Computed values

crystal & symmetry & system & theory & remark & electron effective mass [electron masses] \\
\hline
Sc2TiSiO7 & Cm & - & GGA-PBEsol & doubtful & 3.44 \\
La₂Si₃N₄O₃ & P4̄2₁m, no. 113 & - & GGA-PBEsol & - & 0.91 \\
Ge2CO2 & I-4m2 & - & LAK & doubtful: differences from other cells or methods may come from unequal k-meshes, smearings or other settings & 0.29 \\
Ga₄AlAsPSb₃ & P1, no. 1 & - & GGA-PBE & doubtful: the gap is so narrow that the bands may be inverted & 0.02 \\
In₃Al₃Sb₂PAs₃ & P31m, no. 157 & - & GGA-PBE & - & 0.06 \\
cubic antiperovskite trisodium oxybromide & - & - & LDA & - & 0.28 \\
MgSnPbBr₆ & P312, no. 149 & - & GGA-PBEsol & - & 0.34 \\
HfSiC₂ & R3m, no. 160 & - & r²SCAN & doubtful & 0.62 \\
Al₃InGa₄As₈ & R3m, no. 160 & - & GGA-PBEsol & - & 0.04 \\
CdZn₅S₄TeSe & Cm, no. 8 & - & GLLB-SC & - & 0.16 \\
VCoSi & F4̄3m, no. 216 & - & r²SCAN & - & 0.39 \\
Ti₂GeO₆ & C2, no. 5 & - & GGA-PBE & - & 1.81 \\
YSc₂Al₃N₆ & P2/m, no. 10 & - & r²SCAN & - & 0.34 \\
Tl4O3 & P21/m & - & rev-vdW-DF2 & - & 0.27 \\
Sb₂Se₂Te & R3̄m, no. 166 & - & WC & - & 0.12 \\
Si₃Sn₂C & P321, no. 150 & - & GLLB-SC & - & 0.39 \\
ScIn₂Al₃N₆ & P3m1, no. 156 & - & GGA-PBE & - & 0.24 \\
Cd2HfSiO6 & Cm & - & GGA-PBE & - & 0.31 \\
SnPtS2Se2 & Pm & sheet, 2 layers & GLLB-SC & doubtful & 0.96 \\
2H-tin disulfide & - & two-dimensional crystal, 1L & LDA (VWN) & - & 0.37 \\
ScIn₅Y₂N₈ & Pm, no. 6 & - & optB88-vdW & - & 0.12 \\
AlCl₃ (aluminium chloride) & C2/m, no. 12 & two-dimensional crystal, 2L & r2SCAN+D4 & doubtful & 1.17 \\
BeCdHg₂Zn₄Se₄Te₄ & Fmm2, no. 42 & - & GGA-PBEsol & - & 0.06 \\
LaGe₂TaO₈ & I4̄m2, no. 119 & - & GGA-PBEsol & - & 0.42 \\
CdSnI₃Br & Cm, no. 8 & two-dimensional crystal, 1L & rev-vdW-DF2 & - & 0.43 \\
Pb2NiWO6 & Fm-3m & - & GGA-PBEsol & doubtful & 0.69 \\
HgZn₃Te₂Se₂ & Cm, no. 8 & - & GLLB-SC & - & 0.07 \\
orthorhombic germanium monosulfide & Pnma, no. 62 & two-dimensional crystal, 4L & LDA & doubtful & 0.54 \\
ferroelectric lithium tantalate & - & - & GGA-PBEsol & - & 1.01 \\
HfZrGe₂O₈ & Pm, no. 6 & - & GGA-PBEsol & - & 0.76 \\
Ge₄SSe₃ & Pmc2₁, no. 26 & - & optB88-vdW & - & 0.25 \\
MoTe₄Br & P1̄, no. 2 & two-dimensional crystal, 1L & LDA & - & 0.33 \\